DFT results

ilmenite-type ZnTiO3 by derived from HSE06, and from the study of doping limits (r²SCAN, against HSE06's band edges) => energy difference between the n-type and p-type doping limits 2.02 eV
In3Al5O12 (space group Ia-3d, cubic) by derived from HSE06, and from the study of doping limits (r²SCAN, against HSE06's band edges) => energy difference between the n-type and p-type doping limits 3.55 eV
CdZnSi2Sb4 (space group I-4, tetragonal) by derived from HSE06, and from the study of doping limits (r²SCAN, against HSE06's band edges) => energy difference between the n-type and p-type doping limits 0.53 eV
kesterite-type Cu2ZnSiS4 by derived from HSE06, and from the study of doping limits (r²SCAN, against HSE06's band edges) => energy difference between the n-type and p-type doping limits 1.09 eV
chalcopyrite CuGaS2 by derived from HSE06, and from the study of doping limits (r²SCAN, against HSE06's band edges) => energy difference between the n-type and p-type doping limits 1.77 eV
Ba2As2S5 (space group Pca21, orthorhombic) by derived from HSE06, and from the study of doping limits (r²SCAN+rVV10, against HSE06's band edges) => energy difference between the n-type and p-type doping limits 2.01 eV
TlGe3SbTe5 (space group Cm) by derived from HSE06, and from the study of doping limits (r²SCAN, against HSE06's band edges) => energy difference between the n-type and p-type doping limits -0.02 eV
MgGeP2 (space group I-42d) by derived from HSE06, and from the study of doping limits (r²SCAN, against HSE06's band edges) => energy difference between the n-type and p-type doping limits 1.53 eV
Pt2Sc2O7 (space group Fd-3m) by derived from HSE06, and from the study of doping limits (r²SCAN, against HSE06's band edges) => energy difference between the n-type and p-type doping limits 2.77 eV
PrCuSe2 (space group P21/c, monoclinic) by derived from HSE06, and from the study of doping limits (r²SCAN, against HSE06's band edges) => energy difference between the n-type and p-type doping limits 0.81 eV
CaFe2O4-type SrIn2O4 by derived from HSE06, and from the study of doping limits (r²SCAN, against HSE06's band edges) => energy difference between the n-type and p-type doping limits 3.11 eV
LiAlGeS4 (space group I-4, tetragonal) by derived from HSE06, and from the study of doping limits (r²SCAN+rVV10, against HSE06's band edges) => energy difference between the n-type and p-type doping limits 1.36 eV
CdBe4Te5 (space group I-4, tetragonal) by derived from HSE06, and from the study of doping limits (r²SCAN+rVV10, against HSE06's band edges) => energy difference between the n-type and p-type doping limits 2.67 eV
CuZn2GaS4 (space group I-42m) by derived from HSE06, and from the study of doping limits (r²SCAN, against HSE06's band edges) => energy difference between the n-type and p-type doping limits 1.37 eV
CdTe by derived from HSE06, and from the study of doping limits (r²SCAN+rVV10, against HSE06's band edges) => energy difference between the n-type and p-type doping limits 2.09 eV
Zn2AlO2N (space group Cmc21, orthorhombic) by derived from HSE06, and from the study of doping limits (r²SCAN, against HSE06's band edges) => energy difference between the n-type and p-type doping limits 1.08 eV